| crystal | symmetry | case | method | density of states within about 0.2 eV of the Fermi level [states/eV per atom] |
|---|---|---|---|---|
| Hf2ZrCN2 | No. 164 | (10-10) slab, 8.4 Å film | r2SCAN+rVV10 | 0.315 |
| TiSi | No. 194 | (10-10) slab, 11.8 Å film | PBEsol | 0.588 |